Simulation summary

When 9R-BaRuO3 (R-3m) (+1.6% uniaxial strain along [0001]) is calculated with DFT-r2SCAN, the avg. transverse strain ε_T is -0.423 %.

When rhombohedral InFeB2O6 (R-3, #148) (-1% uniaxial deformation along [11-20]) is calculated with DFT-HSE06 (remark: not the ground state), the avg. transverse strain ε_T is 0.337 %.

We ran DFT-PBEsol on AlB2-type ScB2 (+1.5% uniaxial deformation along [0001]) and found that its avg. transverse strain ε_T is -0.184 %.

We ran DFT-r2SCAN on MoP (P-6m2) (+0.8% uniaxial strain along [1-100]) and found that its avg. transverse strain ε_T is -0.189 %.

We ran DFT-r2SCAN on rhombohedral Ga3BP4 (R3m, #160) (-2% uniaxial deformation along [0001]) and found that its avg. transverse strain ε_T is 0.404 %.

When tetragonal Al5As4Sb (I-4, #82) (-1.6% uniaxial deformation along [001]) is calculated with DFT-r2SCAN, the avg. transverse strain ε_T is 0.528 %.

We ran DFT-HSE06 on rhombohedral In3AlPAs3 (R3m, #160) (+3% uniaxial deformation along [1-100]) and found that its avg. transverse strain ε_T is -0.751 %.

We ran DFT-r2SCAN on trigonal B3PAsSb (P3m1, #156) (+0.8% uniaxial deformation along [0001]) and found that its avg. transverse strain ε_T is -0.084 %.

When rhombohedral Mg2In2O5 (R3m, #160) (+3% uniaxial deformation along [0001]) is calculated with DFT-r2SCAN, the avg. transverse strain ε_T is -0.627 %.

When tetragonal BeZnGe2As4 (I-4, #82) (-0.5% uniaxial deformation along [110]) is calculated with DFT-HSE06, the avg. transverse strain ε_T is 0.102 %.

We ran DFT-r2SCAN on tetragonal MoFe3Si2 (P4/mmm, #123) (-0.8% uniaxial deformation along [001]) and found that its avg. transverse strain ε_T is 0.237 %.

When sudovikovite (PtSe2) (+1.5% uniaxial deformation along [11-20]) is calculated with r2SCAN+D3(BJ), the avg. transverse strain ε_T is -0.878 %.

When 2H-WSe2 (-1% uniaxial deformation along [11-20]) is calculated with r2SCAN+D3(BJ), the avg. transverse strain ε_T is 0.186 %.

We ran DFT-HSE06 on trigonal Pb5CdS5Se (P3m1, #156) (+2% uniaxial deformation along [0001]) and found that its avg. transverse strain ε_T is -0.575 %.

We ran DFT-r2SCAN on hexagonal NbIrCo (P6_3/mmc, #194) (+3.6% uniaxial deformation along [11-20]) and found that its avg. transverse strain ε_T is -0.975 %.

When stannite-type CuZn2InS4 (+1.6% uniaxial deformation along [110]) is calculated with DFT-HSE06, the avg. transverse strain ε_T is -0.483 %.

When tetragonal SnSi5 (I-4m2, #119) (+1.2% uniaxial deformation along [110]) is calculated with DFT-r2SCAN, the avg. transverse strain ε_T is -0.326 %.

When tetragonal Co2PdPt5 (I4/mmm, #139) (+1.2% uniaxial deformation along [001]) is calculated with DFT-r2SCAN, the avg. transverse strain ε_T is -0.413 %.

When MgLa3Y2 (P4/mmm) (+1.5% uniaxial strain along [110]) is calculated with DFT-PBEsol, the avg. transverse strain ε_T is -0.483 %.

When NbTi5C6 (P-3m1) (+3% uniaxial strain along [0001]) is calculated with DFT-r2SCAN, the avg. transverse strain ε_T is -0.560 %.

When MgHg3ZnTe5 (R3m) (+2.4% uniaxial strain along [11-20]) is calculated with DFT-r2SCAN, the avg. transverse strain ε_T is -0.798 %.

We ran r2SCAN+D3(BJ) on CdI2-type SiS2 (+0.5% uniaxial deformation along [11-20]) and found that its avg. transverse strain ε_T is -0.085 %.

When trigonal Zn2SSe (P3m1, #156) (+0.75% uniaxial deformation along [0001]) is calculated with DFT-r2SCAN, the avg. transverse strain ε_T is -0.167 %.

When tetragonal GaAl3P2Sb2 (P-4m2, #115) (-1% uniaxial deformation along [001]) is calculated with DFT-r2SCAN, the avg. transverse strain ε_T is 0.317 %.